Computed values

RPBE gives an adsorbed Mo atom on the Si termination of C11b MoSi2(101) (ideal surface with the energetically preferred termination) (remark: the same calculation in r2SCAN missed its lab check on pure metals' adatoms; this ideal face wouldn't be stable in equilibrium; may not be converged with the cell's size) an activation energy of diffusion, formation plus migration (along [010], stoichiometric crystal at 300 °C) of 2.81 eV.